Calculated properties

We ran DFT-r2SCAN on GaAlO3 [P63/mmc] and found that its density is 5.06 g/cm³ and its cohesive energy is 5.64 eV/atom.